First-principles data

gaseous Sb(NCO)3, name: tris(isocyanato)antimony / binary-encounter-Bethe (BEB) theory on Hartree-Fock orbitals with an ωB97M-V threshold (remark: not checked against measurements) / electron-impact ionisation rate coefficient for Maxwellian electrons at kT = 2 eV 1.5e-16 m³/s / electron-impact ionisation rate coefficient for Maxwellian electrons at kT = 3 eV 1.6e-15 m³/s / electron-impact ionisation rate coefficient for Maxwellian electrons at kT = 5 eV 1.3e-14 m³/s / electron-impact ionisation rate coefficient for Maxwellian electrons at kT = 10 eV 8e-14 m³/s
gaseous CoCl2(NMe3), name: dichloro(trimethylamine)cobalt / binary-encounter-Bethe (BEB) theory on G0W0 levels//ωB97X-D3(BJ) (remark: not checked against measurements) / electron-impact ionisation rate coefficient for Maxwellian electrons at kT = 2 eV 4.2e-16 m³/s / electron-impact ionisation rate coefficient for Maxwellian electrons at kT = 3 eV 3.7e-15 m³/s / electron-impact ionisation rate coefficient for Maxwellian electrons at kT = 5 eV 2.5e-14 m³/s / electron-impact ionisation rate coefficient for Maxwellian electrons at kT = 10 eV 1.3e-13 m³/s
gaseous Zr(SiH3)Cl3, name: trichloro(silyl)zirconium / binary-encounter-Bethe (BEB) theory on G0W0 levels//ωB97X-D3(BJ) (remark: not checked against measurements) / electron-impact ionisation rate coefficient for Maxwellian electrons at kT = 2 eV 4.3e-16 m³/s / electron-impact ionisation rate coefficient for Maxwellian electrons at kT = 3 eV 4e-15 m³/s / electron-impact ionisation rate coefficient for Maxwellian electrons at kT = 5 eV 2.7e-14 m³/s / electron-impact ionisation rate coefficient for Maxwellian electrons at kT = 10 eV 1.4e-13 m³/s
gaseous Ru(OMe)3, name: trimethoxoruthenium / binary-encounter-Bethe (BEB) theory on G0W0 levels//ωB97X-D3(BJ) (remark: not checked against measurements) / electron-impact ionisation rate coefficient for Maxwellian electrons at kT = 2 eV 8e-16 m³/s / electron-impact ionisation rate coefficient for Maxwellian electrons at kT = 3 eV 5.4e-15 m³/s / electron-impact ionisation rate coefficient for Maxwellian electrons at kT = 5 eV 3.1e-14 m³/s / electron-impact ionisation rate coefficient for Maxwellian electrons at kT = 10 eV 1.5e-13 m³/s
gaseous NbF5(NHMe2), name: (dimethylamine)pentafluoroniobium / binary-encounter-Bethe (BEB) theory on Hartree-Fock orbitals with an ωB97M-V threshold (remark: not checked against measurements) / electron-impact ionisation rate coefficient for Maxwellian electrons at kT = 2 eV 5.4e-17 m³/s / electron-impact ionisation rate coefficient for Maxwellian electrons at kT = 3 eV 7.3e-16 m³/s / electron-impact ionisation rate coefficient for Maxwellian electrons at kT = 5 eV 7.8e-15 m³/s / electron-impact ionisation rate coefficient for Maxwellian electrons at kT = 10 eV 6.2e-14 m³/s
gaseous ZrCl(OEt), name: chloro(ethoxo)zirconium / binary-encounter-Bethe (BEB) theory on G0W0 levels//ωB97X-D3(BJ) (remark: not checked against measurements; a ground state's spin is unsure) / electron-impact ionisation rate coefficient for Maxwellian electrons at kT = 2 eV 1.3e-15 m³/s / electron-impact ionisation rate coefficient for Maxwellian electrons at kT = 3 eV 6.9e-15 m³/s / electron-impact ionisation rate coefficient for Maxwellian electrons at kT = 5 eV 3.3e-14 m³/s / electron-impact ionisation rate coefficient for Maxwellian electrons at kT = 10 eV 1.4e-13 m³/s
gaseous Zr(OMe)4(CO), name: carbonyltetramethoxozirconium / binary-encounter-Bethe (BEB) theory on G0W0 levels//ωB97X-D3(BJ) (remark: not checked against measurements) / electron-impact ionisation rate coefficient for Maxwellian electrons at kT = 2 eV 6e-16 m³/s / electron-impact ionisation rate coefficient for Maxwellian electrons at kT = 3 eV 4.9e-15 m³/s / electron-impact ionisation rate coefficient for Maxwellian electrons at kT = 5 eV 3.3e-14 m³/s / electron-impact ionisation rate coefficient for Maxwellian electrons at kT = 10 eV 1.8e-13 m³/s
gaseous BCl3(NH3), name: amminetrichloroboron / binary-encounter-Bethe (BEB) theory on G0W0 levels//ωB97X-D3(BJ) (remark: not checked against measurements) / electron-impact ionisation rate coefficient for Maxwellian electrons at kT = 2 eV 3.5e-16 m³/s / electron-impact ionisation rate coefficient for Maxwellian electrons at kT = 3 eV 3.2e-15 m³/s / electron-impact ionisation rate coefficient for Maxwellian electrons at kT = 5 eV 2.2e-14 m³/s / electron-impact ionisation rate coefficient for Maxwellian electrons at kT = 10 eV 1.1e-13 m³/s
gaseous SbCl2(NEt2), name: dichloro(diethylamido)antimony / binary-encounter-Bethe (BEB) theory on G0W0 levels//ωB97X-D3(BJ) (remark: not checked against measurements) / electron-impact ionisation rate coefficient for Maxwellian electrons at kT = 2 eV 6.5e-16 m³/s / electron-impact ionisation rate coefficient for Maxwellian electrons at kT = 3 eV 5.4e-15 m³/s / electron-impact ionisation rate coefficient for Maxwellian electrons at kT = 5 eV 3.5e-14 m³/s / electron-impact ionisation rate coefficient for Maxwellian electrons at kT = 10 eV 1.8e-13 m³/s
gaseous W(CO)5, name: pentacarbonyltungsten / binary-encounter-Bethe (BEB) theory on G0W0 levels//ωB97X-D3(BJ) (remark: not checked against measurements) / electron-impact ionisation rate coefficient for Maxwellian electrons at kT = 2 eV 1e-15 m³/s / electron-impact ionisation rate coefficient for Maxwellian electrons at kT = 3 eV 5.8e-15 m³/s / electron-impact ionisation rate coefficient for Maxwellian electrons at kT = 5 eV 3e-14 m³/s / electron-impact ionisation rate coefficient for Maxwellian electrons at kT = 10 eV 1.4e-13 m³/s
gaseous IrOCl, name: chlorooxoiridium / binary-encounter-Bethe (BEB) theory on G0W0 levels//ωB97X-D3(BJ) (remark: not checked against measurements) / electron-impact ionisation rate coefficient for Maxwellian electrons at kT = 2 eV 2.6e-16 m³/s / electron-impact ionisation rate coefficient for Maxwellian electrons at kT = 3 eV 2.1e-15 m³/s / electron-impact ionisation rate coefficient for Maxwellian electrons at kT = 5 eV 1.4e-14 m³/s / electron-impact ionisation rate coefficient for Maxwellian electrons at kT = 10 eV 7.3e-14 m³/s
gaseous Y(OMe)2, name: dimethoxoyttrium / binary-encounter-Bethe (BEB) theory on G0W0 levels//ωB97X-D3(BJ) (remark: not checked against measurements) / electron-impact ionisation rate coefficient for Maxwellian electrons at kT = 2 eV 2.5e-15 m³/s / electron-impact ionisation rate coefficient for Maxwellian electrons at kT = 3 eV 9.8e-15 m³/s / electron-impact ionisation rate coefficient for Maxwellian electrons at kT = 5 eV 3.7e-14 m³/s / electron-impact ionisation rate coefficient for Maxwellian electrons at kT = 10 eV 1.3e-13 m³/s
gaseous SnH(OH)3, name: hydridotrihydroxotin / binary-encounter-Bethe (BEB) theory on G0W0 levels//ωB97X-D3(BJ) (remark: not checked against measurements) / electron-impact ionisation rate coefficient for Maxwellian electrons at kT = 2 eV 1.2e-16 m³/s / electron-impact ionisation rate coefficient for Maxwellian electrons at kT = 3 eV 1.3e-15 m³/s / electron-impact ionisation rate coefficient for Maxwellian electrons at kT = 5 eV 1e-14 m³/s / electron-impact ionisation rate coefficient for Maxwellian electrons at kT = 10 eV 6e-14 m³/s
gaseous Fe(CO)3(NCMe), name: (acetonitrile)tricarbonyliron / binary-encounter-Bethe (BEB) theory on G0W0 levels//ωB97X-D3(BJ) (remark: not checked against measurements) / electron-impact ionisation rate coefficient for Maxwellian electrons at kT = 2 eV 1.1e-15 m³/s / electron-impact ionisation rate coefficient for Maxwellian electrons at kT = 3 eV 5.5e-15 m³/s / electron-impact ionisation rate coefficient for Maxwellian electrons at kT = 5 eV 2.8e-14 m³/s / electron-impact ionisation rate coefficient for Maxwellian electrons at kT = 10 eV 1.3e-13 m³/s
gaseous CoH(CO), name: carbonylhydridocobalt / binary-encounter-Bethe (BEB) theory on Hartree-Fock orbitals with an ωB97M-V threshold (remark: not checked against measurements) / electron-impact ionisation rate coefficient for Maxwellian electrons at kT = 2 eV 2.6e-16 m³/s
gaseous Re(OH), name: hydroxorhenium / binary-encounter-Bethe (BEB) theory on G0W0 levels//ωB97X-D3(BJ) (remark: not checked against measurements) / electron-impact ionisation rate coefficient for Maxwellian electrons at kT = 2 eV 9.8e-16 m³/s / electron-impact ionisation rate coefficient for Maxwellian electrons at kT = 3 eV 5e-15 m³/s / electron-impact ionisation rate coefficient for Maxwellian electrons at kT = 5 eV 2.2e-14 m³/s / electron-impact ionisation rate coefficient for Maxwellian electrons at kT = 10 eV 8.5e-14 m³/s
gaseous MoBr(CO), name: bromo(carbonyl)molybdenum / binary-encounter-Bethe (BEB) theory on G0W0 levels//ωB97X-D3(BJ) (remark: not checked against measurements) / electron-impact ionisation rate coefficient for Maxwellian electrons at kT = 2 eV 7.9e-16 m³/s / electron-impact ionisation rate coefficient for Maxwellian electrons at kT = 3 eV 5.2e-15 m³/s / electron-impact ionisation rate coefficient for Maxwellian electrons at kT = 5 eV 2.7e-14 m³/s / electron-impact ionisation rate coefficient for Maxwellian electrons at kT = 10 eV 1.2e-13 m³/s
gaseous W(vtms)(CO)4, name: tetracarbonyl(vinyltrimethylsilane)tungsten / binary-encounter-Bethe (BEB) theory on Hartree-Fock orbitals with an ωB97M-V threshold (remark: not checked against measurements) / electron-impact ionisation rate coefficient for Maxwellian electrons at kT = 2 eV 1.4e-15 m³/s / electron-impact ionisation rate coefficient for Maxwellian electrons at kT = 3 eV 8.1e-15 m³/s / electron-impact ionisation rate coefficient for Maxwellian electrons at kT = 5 eV 4.3e-14 m³/s / electron-impact ionisation rate coefficient for Maxwellian electrons at kT = 10 eV 2.1e-13 m³/s
gaseous Si(CF3)3, name: tris(trifluoromethyl)silicon / binary-encounter-Bethe (BEB) theory on G0W0 levels//ωB97X-D3(BJ) (remark: not checked against measurements) / electron-impact ionisation rate coefficient for Maxwellian electrons at kT = 2 eV 7.5e-17 m³/s / electron-impact ionisation rate coefficient for Maxwellian electrons at kT = 3 eV 9.2e-16 m³/s / electron-impact ionisation rate coefficient for Maxwellian electrons at kT = 5 eV 9.2e-15 m³/s / electron-impact ionisation rate coefficient for Maxwellian electrons at kT = 10 eV 7.1e-14 m³/s
gaseous Ta(OEt)5, name: pentaethoxotantalum / binary-encounter-Bethe (BEB) theory on Hartree-Fock orbitals with an ωB97M-V threshold (remark: not checked against measurements) / electron-impact ionisation rate coefficient for Maxwellian electrons at kT = 2 eV 5.9e-16 m³/s
gaseous WCl3, name: tungsten trichloride / binary-encounter-Bethe (BEB) theory on G0W0 levels//ωB97X-D3(BJ) (remark: not checked against measurements) / electron-impact ionisation rate coefficient for Maxwellian electrons at kT = 2 eV 4.8e-16 m³/s / electron-impact ionisation rate coefficient for Maxwellian electrons at kT = 3 eV 3.7e-15 m³/s / electron-impact ionisation rate coefficient for Maxwellian electrons at kT = 5 eV 2.4e-14 m³/s / electron-impact ionisation rate coefficient for Maxwellian electrons at kT = 10 eV 1.2e-13 m³/s
gaseous Mo(NtBu)2Br, name: bromobis(tert-butylimido)molybdenum / binary-encounter-Bethe (BEB) theory on G0W0 levels//ωB97X-D3(BJ) (remark: not checked against measurements) / electron-impact ionisation rate coefficient for Maxwellian electrons at kT = 2 eV 1.2e-15 m³/s / electron-impact ionisation rate coefficient for Maxwellian electrons at kT = 3 eV 8.7e-15 m³/s / electron-impact ionisation rate coefficient for Maxwellian electrons at kT = 5 eV 5.4e-14 m³/s / electron-impact ionisation rate coefficient for Maxwellian electrons at kT = 10 eV 2.7e-13 m³/s
gaseous AsCl2(NiPr2), name: dichloro(diisopropylamino)arsine / binary-encounter-Bethe (BEB) theory on Hartree-Fock orbitals with an ωB97M-V threshold (remark: not checked against measurements) / electron-impact ionisation rate coefficient for Maxwellian electrons at kT = 2 eV 5.5e-16 m³/s / electron-impact ionisation rate coefficient for Maxwellian electrons at kT = 3 eV 4.6e-15 m³/s / electron-impact ionisation rate coefficient for Maxwellian electrons at kT = 5 eV 3.2e-14 m³/s / electron-impact ionisation rate coefficient for Maxwellian electrons at kT = 10 eV 1.8e-13 m³/s
gaseous CuFCl, name: chlorofluorocopper / binary-encounter-Bethe (BEB) theory on G0W0 levels//ωB97X-D3(BJ) (remark: not checked against measurements) / electron-impact ionisation rate coefficient for Maxwellian electrons at kT = 2 eV 8.2e-17 m³/s / electron-impact ionisation rate coefficient for Maxwellian electrons at kT = 3 eV 9e-16 m³/s / electron-impact ionisation rate coefficient for Maxwellian electrons at kT = 5 eV 7.1e-15 m³/s / electron-impact ionisation rate coefficient for Maxwellian electrons at kT = 10 eV 4.3e-14 m³/s